At the DFT-r2SCAN level, the Σ3 (112)[1-10] symmetric tilt grain boundary in fcc Ir (pulled along its normal at 0 K with the lateral lattice held, 32-site bicrystal 2.7 Å across at its narrowest with boundaries 13 Å apart, 450 eV cutoff, strain counted from the clean bicrystal's length) shows a distance between the Ir-Ir neighbours that the load stretches most (at 0% strain) of 2.78 Å and a radius of the largest void, to the nearest nucleus (at 0% strain) of 2.0 Å.